## chi-WCo$_{3}$, Si incorporated on the Co sublattice (Si$_{\mathrm{Co}}$), 1/18 substitution
MACE-MPA-0 (machine-learned potential) results
energy of substitution: -0.41 eV

## HfTaVSi$_{6}$ [P2], As incorporated on the Si sublattice (As$_{\mathrm{Si}}$) (next to 1 Hf, 5 Si, 1 Ta and 3 V), 1/24 substitution
HSE results
energy of substitution: 0.19 eV

## geikielite (MgTiO$_{3}$) [R$\bar{3}$], Cr incorporated on the Ti sublattice (Cr$_{\mathrm{Ti}}$), 1/8 substitution
HSE results
energy of substitution: 4.34 eV

## Sr$_{3}$CaO$_{4}$ [Cmmm], S incorporated on the O sublattice (S$_{\mathrm{O}}$) (next to 2 Ca and 4 Sr), 1/16 substitution
WC results
remark: doubtful: it includes the strain energy of another functional's geometry
energy of substitution: 2.55 eV

## MgZn$_{3}$S$_{4}$ [I$\bar{4}$2m], Se incorporated on the S sublattice (Se$_{\mathrm{S}}$), 1/16 substitution
HSE results
remark: doubtful: it includes the strain energy of another functional's geometry
energy of substitution: 0.24 eV

## Mg14InGa [P4/mmm], Al substituting for Ga, 1 in 4
r2SCAN+SOC results
remark: doubtful: it includes the strain energy of another functional's geometry
energy of substitution: 0.33 eV

## zincblende HgTe, Se incorporated on the Hg sublattice (Se$_{\mathrm{Hg}}$), 1/16 substitution
GGA-PBEsol results
energy of substitution: 1.47 eV

## HfZr$_{2}$Se$_{3}$Te$_{3}$ [P3m1], S incorporated on the Te sublattice (S$_{\mathrm{Te}}$) (site 3 of 3), 1/12 substitution
rev-vdW-DF2 results
remark: doubtful: it includes the strain energy of another functional's geometry
energy of substitution: -1.26 eV

## Y3Sc4N7 [R-3m], Sr substituting for Y (site 1 of 2), 1 in 9
SCAN+rVV10 results
remark: doubtful: it includes the strain energy of another functional's geometry
energy of substitution: 4.01 eV

## GeSiC$_{3}$ [Cm], P incorporated on the C sublattice (P$_{\mathrm{C}}$) (site 6 of 6), 1/18 substitution
r²SCAN results
energy of substitution: -0.65 eV

## WC-type RuB, W incorporated on the Ru sublattice (W$_{\mathrm{Ru}}$), 1/18 substitution
SevenNet-l3i5 (machine-learned potential) results
energy of substitution: 0.94 eV

## Sc$_{3}$VRu$_{4}$ [R$\bar{3}$m], Ti incorporated on the vanadium sublattice (Ti$_{\mathrm{V}}$), 1/4 substitution
GGA-PBEsol results
energy of substitution: -0.70 eV

## gamma TiAl, Ba incorporated on the Ti sublattice (Ba$_{\mathrm{Ti}}$), 1/16 substitution
optB88-vdW results
remark: doubtful: it includes the strain energy of another functional's geometry
energy of substitution: 4.17 eV

## Ba$_{3}$Sc$_{2}$ZrO$_{9}$ [P$\bar{3}$m1], Lu incorporated on the Sc sublattice (Lu$_{\mathrm{Sc}}$), 1/4 substitution
BEEF-vdW results
remark: doubtful: it includes the strain energy of another functional's geometry
energy of substitution: 0.37 eV

## minium (Pb$_{3}$O$_{4}$), Al incorporated on the Pb sublattice (Al$_{\mathrm{Pb}}$) (3-fold site), 1/12 substitution
SevenNet-l3i5 (machine-learned potential) results
energy of substitution: -3.56 eV

## Ca$_{2}$Ta$_{2}$O$_{7}$ [Fd$\bar{3}$m], Zn incorporated on the Ca sublattice (Zn$_{\mathrm{Ca}}$), 1/8 substitution
HSE results
remark: doubtful: it includes the strain energy of another functional's geometry
energy of substitution: 3.76 eV